{"formula": "rutile TiO2", "sg": "P42/mnm", "case": "interstitial Ar, with the pure elements as reservoirs", "xc": "r²SCAN with HSE06 band edges", "remark": "a lower state may be missing; the guest may have taken a host atom's site; not checked against measurements", "formation energy with Fermi level in mid gap [eV]": 6.85, "most stable charge with Fermi level in mid gap [e]": 2}
{"formula": "hydroxylated α-cristobalite SiO2(101) with 4.9 single silanols per nm²", "case": "reaction O-Hf(C5H5)(NMe2)2* + H → O-Hf(C5H5)(NMe2)* + HNMe2 (ligand's removal by a hydrogen atom; following O-H* + HfCp(NMe2)3 → O-Hf(C5H5)(NMe2)2* + HNMe2; the grafted Hf is bonded to one O of the surface), A = 1.63 nm² per surface cell", "xc": "r²SCAN+rVV10", "Bader charge of the reacting Hf atom at the transition state [e]": 2.31, "Bader charge of the reacting N atom at the transition state [e]": -1.10, "Bader charge of the reacting H atom at the transition state [e]": -0.09}
{"formula": "gaseous cyclohexanone", "xc": "CCSD(T)//ωB97X-D3(BJ)", "vertical ionization energy [eV]": 9.33, "adiabatic ionization energy [eV]": 9.14}
{"formula": "HCl-adsorbed a-InGaZnO4 (7.7 HCl/nm², initially bare surface)", "case": "removal of one surface atom as ZnCl2(g), surface area of 1.16 nm² per cell", "xc": "HSE06//r²SCAN+rVV10", "remark": "not checked against measurements; a rebuilt layer, which a real surface needn't reach; an upper bound; one patch of a glass that a learned potential made", "removal energy (at the easiest site found, with any ligands taken from the surface) [eV]": 1.54}